{"compound": "Li3Al2(0001)", "space_group": "R-3m, #166", "system": "14.0 Å film", "method": "PBEsol", "work function [eV]": 4.21}
{"compound": "TiOCl", "space_group": "Pmmn", "system": "sheet, 1 layer", "method": "r2SCAN", "remark": "doubtful", "work function [eV]": 5.09}
{"compound": "Ni2InSb(100)", "space_group": "Pmn21, #31", "system": "7.7 Å film", "method": "PBEsol", "work function [eV]": 4.56}
{"compound": "K2Au3(100)", "space_group": "Immm, #71", "system": "4.8 Å film", "method": "PBEsol", "work function [eV]": 3.51}
{"compound": "B33 ZrNi", "space_group": "Cmcm", "system": "(010) surface, 4.9 Å film", "method": "LDA", "work function [eV]": 3.73}
{"compound": "Pd", "system": "(10-10) film, about 9 Å thick", "method": "PBE", "work function [eV]": 5.11}
{"compound": "orthorhombic NiGe(010)", "system": "7.0 Å film", "method": "PBE", "work function [eV]": 4.53}
{"compound": "Heusler MnCo2Si(110)", "space_group": "Fm-3m, #225", "system": "7.8 Å film", "method": "LDA", "work function [eV]": 5.13}
{"compound": "CoSn2(101)", "space_group": "I4/mcm, #140", "system": "8.2 Å film", "method": "PBEsol", "work function [eV]": 4.37}
{"compound": "lithium-intercalated graphite (LiC6)", "system": "(10-10) surface, 11.2 Å film", "method": "PBE+D3(BJ)", "work function [eV]": 5.59}
{"compound": "PdNiSi2", "space_group": "Pmn21", "system": "(100) surface, 5.1 Å film", "method": "PBE", "work function [eV]": 4.47}
{"compound": "TiAl2N3(010)", "space_group": "Pmmn, #59", "system": "4.1 Å film", "method": "PBEsol", "work function [eV]": 2.89}
{"compound": "C40 TaSi2(0001)", "space_group": "P6222, #180", "system": "10.9 Å film", "method": "PBEsol", "work function [eV]": 4.25, "expt.": "TaSi2 (P6222): work function 4.71 eV (298 K)"}
{"compound": "MgHg2(100)", "space_group": "I4/mmm, #139", "system": "7.8 Å film", "method": "PBE", "work function [eV]": 3.99}
{"compound": "ordered Zr0.5Ti0.5Si2(010)", "space_group": "Amm2, #38", "system": "5.4 Å film", "method": "PBE", "work function [eV]": 4.37}
{"compound": "α-WSi2(100)", "system": "9.7 Å film", "method": "PBE", "work function [eV]": 4.91, "expt.": "WSi2 (I4/mmm): work function 4.62 eV"}
{"compound": "BiSb3Te4Se2", "system": "neutral Sb vacancy (next to 3 Se and 3 Te) in a sheet, 20-atom cell", "method": "PBEsol", "remark": "doubtful", "work function [eV]": 5.34}
{"compound": "ordered MoAs0.5P0.5(100)", "space_group": "Pmn21, #31", "system": "4.9 Å film", "method": "r2SCAN", "work function [eV]": 4.58}
{"compound": "CoAl(10-11)", "space_group": "R-3m, #166", "system": "4.7 Å film", "method": "PBE", "work function [eV]": 4.48}
{"compound": "GeAlAsSe(110)", "space_group": "P4/mmm, #123", "system": "8.2 Å film", "method": "optB88-vdW", "work function [eV]": 4.19}
{"compound": "MoAg(010)", "space_group": "P21/m, #11", "system": "6.1 Å film", "method": "r²SCAN+SOC", "work function [eV]": 4.46}
{"compound": "Fe2PtNi(110)", "space_group": "Pmmm, #47", "system": "6.4 Å film", "method": "PBEsol", "work function [eV]": 5.12}
{"compound": "Nb2GeSe(100)", "space_group": "Imm2, #44", "system": "3.4 Å film", "method": "PBE", "work function [eV]": 4.78}
{"compound": "fcc Au(110)", "system": "13.2 Å film", "method": "PBEsol", "work function [eV]": 5.08, "expt.": "work function 5.2 eV (fcc, single crystal, (110) face)"}